ruthenium metal (P6₃/mmc, No. 194), decohesion between adjacent (112̄2) planes; r²SCAN (remark: this method missed its lab check; leaves out plastic flow and lattice trapping); Griffith K_Ic for the least tough crack-front direction: 1.91 MPa m^0.5; ideally brittle (Griffith) mode I toughness, maximised over crack front orientation: 1.94 MPa m^0.5
hafnium dioxide (P4₂/nmc, No. 137), decohesion between adjacent (100) planes, tetragonal form; r²SCAN (remark: this method missed its lab check; may depend on the slab's thickness; leaves out plastic flow and lattice trapping); Griffith K_Ic for the least tough crack-front direction: 0.74 MPa m^0.5; ideally brittle (Griffith) mode I toughness, maximised over crack front orientation: 1.02 MPa m^0.5